Calculated properties

- CuScGeSe3 (Cmcm): r²SCAN computed Eg 0.2 eV
- BaCr2MnO8 (#164): r2SCAN + spin-orbit coupling Mn orbital moment for magnetization along the c axis -0.002 Bohr magnetons, Cr orbital moment for magnetization along the c axis -0.002 Bohr magnetons, mL(Mn) with spins along the a direction -0.003 Bohr magnetons, mL(Cr) with spins along the a direction -0.001 Bohr magnetons
- Au3Ga4Sr (#123): r²SCAN (remark: metallic, and in good metals electrons carry most of the heat) B/G ratio 3.62, longitudinal wave speed cL 3.35 km/s, transverse wave speed cT 1.51 km/s, average speed of sound 1.70 km/s, Debye temperature 184 K, minimum lattice thermal conductivity 0.47 W m-1 K-1
- Bi2IrSc4 (#140): r²SCAN volume magnetization μ0M 0.067 T, spin polarization at the Fermi level -89 %
- Li2PO2N (Cmc21): HSE computed Eg 7.6 eV
- C16H14Cl3N3O (#2): r2SCAN+rVV10 effective electron mass along a direction 4° from [010] 2.2 m0, electron effective mass at 6° from [10−1] 17 m0, electron effective mass at 24° from [101] 42 m0
- Ca3CeNp2P6 (#12): HSE computed minimum vertical gap between the valence and conduction bands 1.09 eV
- NaAuP (C2/m): r²SCAN E_f -0.4 eV atom⁻¹